Simulation summary

B$_{2}$CLa in Pbam, orthorhombic was studied in DFT-r2SCAN, where its density equals 5.81 g/cm³, its energy above competing phases equals 77 meV/atom, its cohesive energy equals 6.45 eV/atom and its states at Fermi level equals 0.20 per eV per atom.